Calculated properties

| crystal | case | theory | remark | energy referenced to the polar Pca21 structure [meV per formula unit] |
|---|---|---|---|---|
| tetragonal (P42/nmc) ZrO$_2$ co-doped with 6.25 at.% La and 6.25 at.% Nb (cation basis) | cell and ions relaxed to zero stress, single Zr$_{28}$La$_2$Nb$_2$O$_{64}$ SQS cell | HSE06 on r²SCAN+rVV10 geometries | the same calculation in r2SCAN+rVV10 missed its lab check | 5.4 |
| Si-doped tetragonal HfO$_2$ (P42/nmc) with 9.38% of the cation sites substituted | cell and ions relaxed to zero stress, single Hf$_{29}$Si$_3$O$_{64}$ SQS cell | DFT-PBEsol | the same calculation in r2SCAN+rVV10 missed its lab check; the polar phase is strongly distorted; the tetragonal cell is distorted, and is tetragonal only on average | -35.0 |
| monoclinic (P21/c) HfO2 with Lu on 6.25% of the cation sites and compensating vacancies on 1.56% of the O sites | stress-free, one quasi-random Hf30Lu2O63 cell | r²SCAN+rVV10 | not checked against measurements | -38.7 |
| Pbca ZrO$_2$ doped with 6.25% Y on the cation sublattice, with 1.56% charge-compensating plus 3.12% uncompensated vacancies on the O sublattice | cell and ions relaxed to zero stress, single Zr$_{30}$Y$_2$O$_{61}$ SQS cell | DFT-PBEsol | not checked against measurements | -5.0 |
| Ca-doped tetragonal (P42/nmc) HfO$_2$ with Ca on 6.25% of cation sites and compensating vacancies on 3.12% of O sites | cell and ions relaxed to zero stress, single Hf$_{30}$Ca$_2$O$_{62}$ SQS cell | DFT-PBEsol | the same calculation in r2SCAN+rVV10 missed its lab check; the tetragonal cell is distorted, and is tetragonal only on average | -9.9 |
| monoclinic (P21/c) Hf0.5Zr0.5O2 with In on 3.12% of the cation sites and Ta on 3.12% of the cation sites | stress-free, one quasi-random Hf15Zr15InTaO64 cell | DFT-PBEsol | not checked against measurements | -53.3 |
| tetragonal (P42/nmc) HfO2 with uncompensated vacancies on 1.56% of the O sites | stress-free, Hf32O63 cell | r²SCAN+rVV10 | this method missed its lab check | 77.7 |
| Te-doped tetragonal ZrO$_2$ (P42/nmc) with 3.12% of the cation sites substituted | cell and ions relaxed to zero stress, single Zr$_{31}$TeO$_{64}$ SQS cell | HSE06 on r²SCAN+rVV10 geometries | the same calculation in r2SCAN+rVV10 missed its lab check | 42.1 |